Simulation summary

## BeGaAlTiO₆ [Cm]
GGA-PBEsol results
ρ: 4.49 g/cm³
formation energy ΔEcp relative to the most competing phases: 69 meV atom⁻¹